## orthorhombic CaSnO3(100) covered by cubic AlSb(110)
r2SCAN+rVV10 results
work of separation: 1.56 J/m2
shortest film–substrate distance: 1.72 Å
interface dipole: -0.39 eV

## tetragonal Mo2N(001) covered by cubic HfO2(111) (distorted by relaxation)
r2SCAN+rVV10 results
remark: it rests on a soft mode; this method missed its lab check
out-of-plane static dielectric constant of the film: 38.9

## crystalline Nb3Pd/a-HfO2
DFT (r2SCAN) results
remark: a learned potential made the glass; this method failed its lab check
effective metal work function: 4.012 eV

## rhombohedral CdCl2(0001) grown on monoclinic Nb2O5(111)
r2SCAN+rVV10 with HSE06 band edges results
hole barrier from CdCl2 into Nb2O5: -0.81 eV
electron barrier from Nb2O5 into CdCl2: -0.06 eV